DFT results

At the r2SCAN meta-GGA level, pyrophanite (MnTiO3) (space group R-3) shows a calculated direct gap Eg^dir of 1.99 eV. At the an optimally tuned hybrid (PBE-based) level, Mg3Te2Se (space group Cc) shows an optimally tuned short-range exact-exchange fraction of 44.3 % and a position variance ⟨r²⟩ − ⟨r⟩² of the tuning Wannier function of 2.79 Å². According to r2SCAN+rVV10, Td-NbIrTe4 (space group Pmn2_1, #31) has a net magnetic moment μ of 0.00 μB per atom. At the r2SCAN meta-GGA level, NbPO4 (space group C2/c, #15) shows an E_form of -2.27 eV per atom. According to r2SCAN meta-GGA, Fe4Co8Ga3Si (space group R-3m, #166) has a density of 8.58 g/cc, an energy above the convex hull of competing phases of -2 meV per atom, an atomisation energy per atom of 4.66 eV per atom and a DOS at EF of 0.23 per eV per atom. At the r2SCAN meta-GGA level, Cu3In2 (space group P-3m1, #164) shows an E_form of 0.00 eV per atom. At the r2SCAN meta-GGA level, Li2PdGa(331) surface (space group F-43m, #216) shows a specific surface energy of 0.91 J/m2. At the r2SCAN+rVV10 level, La4Bi2Te (space group P4/mmm, #123) shows an average surface energy γ_avg of the Wulff particle of 0.587 J/m2, a surface area fraction of the dominant form on the equilibrium crystal shape of 64 %, an equilibrium morphology flatness of 1, a degree of elongation of the equilibrium particle shape of 1.1, a sphericity of the Wulff shape of 0.85 and a 5 nm particle formation energy of -0.906 eV per atom. According to HSE06 hybrid DFT, RbNaSmNbO5 (space group P4/nmm, #129) (remark: 4f levels left out) has a calculated VBM–CBM gap of 5.01 eV. According to r2SCAN meta-GGA, Nd3FeGaSe7 (space group P63) (remark: 4f moments left out; the magnetic order is undecided) has a largest site-resolved magnetic moment of 3.39 Bohr magnetons and a saturation magnetization of 0.00 T. According to r2SCAN+rVV10, La2I2Cl (space group R-3m, #166) has an average volume per atom of 33.9 Å³/atom. According to r2SCAN meta-GGA, VO(010) surface (space group Pmmn, #59) has an E_ads of H2O (r2SCAN) of -0.75 eV, an E_ads of NH3 (r2SCAN) of -0.91 eV and an adsorption energy of H2O relative to that of NH3 at the r²SCAN level of 0.16 eV. At the r2SCAN meta-GGA level, Zr2Ti2Co2In5 (space group P2/m, #10) shows a largest site-resolved magnetic moment of 1.03 Bohr magnetons, a saturation magnetization of 0.00 T, a Fermi-level spin polarization magnitude of 0.00 % and an energy advantage of parallel spin alignment over the best alternative arrangement of -31 meV per magnetic atom. According to r2SCAN meta-GGA, Ca3Mg7Sn4 (space group C2/m, #12) has a bulk elastic modulus of 43 GPa. At the r2SCAN+rVV10 level, CuCd8Sb15(01-1) surface (space group P1, #1) (remark: perhaps lowered by a distortion) shows a specific surface energy of 0.49 J/m2. According to HSE06 hybrid DFT, AgC2O2 (space group P2_1/c, #14) has a calculated direct gap Eg^dir of 2.86 eV. According to r2SCAN meta-GGA, Pr3RuSi3 (space group C2/m, #12) has a modulus of rigidity (G) of 51 GPa and a Young's modulus of 125 GPa. At the r2SCAN meta-GGA level, CuZn18W17N36 (space group P3m1) shows a modulus of rigidity (G) of 108 GPa and a Young's modulus of 285 GPa. At the a learned potential (on structures that it relaxed and DFT didn't) level, Ta4Fe3 (space group P6/mmm, #191) (ion: Ta, by: vacancy, directions: 1) shows a MLIP migration energy for vacancy-mediated Ta diffusion along the most favorable pathway of 1.14 eV. According to HSE06 hybrid DFT, TlGeS2 (space group Pnma, #62) has a calculated VBM–CBM gap of 2.28 eV. According to r2SCAN meta-GGA, TaBe12(101) surface (space group I4/mmm, #139) has a non-dissociative H2 adsorption energy with the r2SCAN functional of -0.82 eV. At the r2SCAN meta-GGA level, Mn3CrSe6(11-26) surface (space group R-3, #148) (remark: on (11−26), next to Mn) shows a r2SCAN final-state (FS) energy of H2 split into neighbouring adsorbates of 1.79 eV. At the band alignment (HSE06, as a correction to r2SCAN) level, the (110) surface of Sr2MgTeO6 (space group C2/m) (remark: about 2.2 eV more on a face of like energy) shows an Ev(cubic SiC) − Ev at the HSE06 level of -1.12 eV and a HSE06 limiting barrier height for carriers from cubic SiC at the most stable facet of -1.12 eV. According to r2SCAN meta-GGA, EuSi(010) surface (space group Cmcm, #63) (remark: on (010), next to Eu and Si) has a r2SCAN final-state (FS) energy of N2 split into neighbouring adsorbates of -1.53 eV.